| Crystal | Case | Functional | Remark | Result |
|---|---|---|---|---|
| adsorbate-free Ge(001)-(2x1) | band of the bend of GeH bonded to three Ge (2 modes per cell) at the reacting site after the step Si2H6(g) → Si2H5* + H* (at neighbouring atoms of two dimers in one row (bare Ge and bare Ge)), cell area 2.6 nm² | PBEsol | not checked against measurements; the product may have lower forms; rough, from few k-points | in-plane infrared intensity I_x + I_y per cell 830 km/mol |
| β-Si₃N₄(0001) covered with NH₂ (6.0 nm⁻²) and NH (6.0 nm⁻²) | band of the scissor of NH2 bonded to two Si (one mode per cell) at the reacting site after the step N-H* + MoF6 → N-MoF5* + HF, cell area 1.5 nm² | PBEsol | not checked against measurements; the product may have lower forms | IR intensity per cell with the field normal to the surface 11 km/mol |
| fully H-covered Si(110) surface (one terminal H per first-layer Si) | band of the antisymmetric deformation of CH3 bonded to Si (6 modes per cell) at the reacting site after the step Si-H* + SiMe3(NMe2) → Si-SiMe3* + HNMe2, cell area 1.3 nm² | rev-vdW-DF2 | not checked against measurements; the product may have lower forms | IR intensity per cell with the field normal to the surface 4.7 km/mol |
| hydroxylated bixbyite-type In₂O₃(111) (3.4 bridging OH nm⁻²) | band of the O-H stretch of OH bonded to Hf and In (one mode per cell) at the reacting site after the step O-H* + HfCl4 → O-HfCl3* + HCl, cell area 1.8 nm² | rev-vdW-DF2 | not checked against measurements; noisy force constants; the product may have lower forms | IR intensity per cell with the field normal to the surface 3.0 km/mol |
| diamond(111), with one H on each top C atom | band of the symmetric Mo-O stretch of O bonded to Mo (one mode per cell) at the reacting site after the step C-H* + MoO2Cl2 → C-MoO2Cl* + HCl, 0.9 nm² cell | PBEsol | not checked against measurements; the product may have lower forms | IR intensity per cell with the field normal to the surface 16 km/mol |
| amorphous SiO₂ surface model (OH coverage = 4.1 nm⁻²) | band of the umbrella of CH3 bonded to O (mixed with the scissor of CH2 bonded to two C; 3 modes per cell) at the reacting site after the step O-H* + Si(nPr)(OMe)3 → O-Si(nPr)(OMe)2* + MeOH, cell area 1.5 nm² | PBEsol | not checked against measurements; one small patch, and a learned potential made the glass; the product may have lower forms; rough, from few k-points | in-plane infrared intensity I_x + I_y per cell 6.2 km/mol |
| hydroxylated α-Al₂O₃(0001) with a bridging OH density of 15.3 nm⁻² | band of the rock of CH3 bonded to O (6 modes per cell) at the reacting site after the step O-H* + Hf(OMe)4 → O-Hf(OMe)3* + MeOH, cell area 1.4 nm² | rev-vdW-DF2 | not checked against measurements; the product may have lower forms | IR intensity per cell with the field normal to the surface 5.8 km/mol |
| adsorbate-free Ru(0001) | band of the C-C stretch of CH bonded to two C and Ru (mixed with the bend of CH bonded to two C and Ru; the 3rd highest in wavenumber of 4 such; one mode per cell) at the reacting site after the step aniline → NHPh* + H* (aniline dissociates at a bond to H), cell area 1.0 nm² | r2SCAN+rVV10 | not checked against measurements; the product may have lower forms | IR intensity per cell with the field normal to the surface 0.1 km/mol |